vacuum-separated ZrO2 (-111) slab containing 8 cation layers and constructed from the monoclinic structure (space group P21/c), in-plane lattice relaxed, with areas as cut, bare | one-shot HSE06 on r2SCAN+rVV10 orbitals and geometries (remark: not checked against measurements) | E_surf (mean of both faces): 1.02 J/m² | ΔE vs. bulk monoclinic (P21/c): 176.8 meV per cation